crystal & system & functional & ionization potential [eV] \\
\hline
SSeZr & 2D form & DFT-PBE & 6.0 \\
tungsten diselenide & 2D form, lattice parameters set to WS₂ values & DFT-PBE & 4.9 \\